* defect chalcopyrite mercury thiogallate [I-4, tetragonal]: r²SCAN+rVV10 modulus of elasticity in shear 23 GPa, Young's modulus of elasticity 60 GPa
* K<sub>2</sub>CuVS<sub>4</sub> [Fddd, orthorhombic]: r2SCAN modulus of elasticity in shear 9 GPa, Young's modulus of elasticity 25 GPa
* ordered TiSnW<sub>0.5</sub>Mo<sub>0.5</sub>O<sub>7</sub> [P-1, triclinic]: r²SCAN+rVV10 modulus of elasticity in shear 50 GPa, Young's modulus of elasticity 130 GPa
* Cu4CdZnGe2O8 [P2/c]: r2SCAN modulus of elasticity in shear 50 GPa, Young's modulus of elasticity 135 GPa
* vanadium arsenide [P6<sub>3</sub>/mmc, hexagonal]: PBEsol modulus of elasticity in shear 88 GPa, Young's modulus of elasticity 222 GPa
* Mn<sub>2</sub>O<sub>2</sub>(SeO<sub>3</sub>) [P-1, triclinic]: r²SCAN+U+rVV10 modulus of elasticity in shear 34 GPa, Young's modulus of elasticity 84 GPa
* SnTe3 [P4/mmm]: r²SCAN+rVV10 modulus of elasticity in shear 14 GPa, Young's modulus of elasticity 38 GPa
* elpasolite Rb<sub>2</sub>NaGaF<sub>6</sub>: r2SCAN modulus of elasticity in shear 29 GPa, Young's modulus of elasticity 73 GPa
* PbMgO3 [R-3]: r2SCAN modulus of elasticity in shear 66.2 GPa, Young's modulus of elasticity 171 GPa
* Sr<sub>2</sub>Bi<sub>2</sub>O<sub>2</sub>Se<sub>3</sub> [C2/m, monoclinic]: r2SCAN modulus of elasticity in shear 22 GPa, Young's modulus of elasticity 55 GPa
* Zr<sub>2</sub>N<sub>2</sub>Po [P4<sub>2</sub>/nmc, tetragonal]: r2SCAN modulus of elasticity in shear 39 GPa, Young's modulus of elasticity 104 GPa
* TaW<sub>4</sub> [I4/m, tetragonal]: PBEsol modulus of elasticity in shear 138 GPa, Young's modulus of elasticity 360 GPa; vs measured: Ta0.2W0.8 (alloy, Im-3m): Young's modulus = 321 GPa (polycrystal, powder metallurgy, read from smoothed curve)
* Hf<sub>3</sub>SiB<sub>4</sub> [P-6m2, hexagonal]: r2SCAN modulus of elasticity in shear 174 GPa, Young's modulus of elasticity 409 GPa
* Bi<sub>2</sub>CrO<sub>4</sub>(SeO<sub>4</sub>)<sub>2</sub> [C2/c, monoclinic]: r²SCAN+rVV10 modulus of elasticity in shear 14 GPa, Young's modulus of elasticity 34 GPa
* molybdenum(VI) oxide [P2<sub>1</sub>3, cubic]: r2SCAN modulus of elasticity in shear 26 GPa, Young's modulus of elasticity 69 GPa
* Ti<sub>3</sub>TaO<sub>3</sub>N [Amm2, orthorhombic]: r2SCAN modulus of elasticity in shear 156 GPa, Young's modulus of elasticity 386 GPa
* Bi<sub>2</sub>Co<sub>2</sub>O<sub>7</sub> [Fd-3m, cubic]: r2SCAN modulus of elasticity in shear 104 GPa, Young's modulus of elasticity 265 GPa
* Ba<sub>2</sub>SrH<sub>4</sub>Cl<sub>2</sub> [I4/mmm, tetragonal]: r2SCAN modulus of elasticity in shear 22 GPa, Young's modulus of elasticity 56 GPa
* CsPd15B2S2 [C2]: r2SCAN modulus of elasticity in shear 24 GPa, Young's modulus of elasticity 64 GPa
* Ti<sub>2</sub>GaAl<sub>4</sub>Ge [Cmmm, orthorhombic]: PBEsol modulus of elasticity in shear 92 GPa, Young's modulus of elasticity 217 GPa
* LiPdH [P4/mmm, tetragonal]: r²SCAN+rVV10 modulus of elasticity in shear 43 GPa, Young's modulus of elasticity 112 GPa
* SrCoGa<sub>6</sub> [P4/mmm, tetragonal]: r2SCAN modulus of elasticity in shear 37 GPa, Young's modulus of elasticity 97 GPa
* CoPO<sub>2</sub>Cl<sub>3</sub> [P2<sub>1</sub>/c, monoclinic]: r²SCAN+U+rVV10 modulus of elasticity in shear 7 GPa, Young's modulus of elasticity 20 GPa
* Re2ZnAl [P4mm]: r2SCAN modulus of elasticity in shear 120 GPa, Young's modulus of elasticity 303 GPa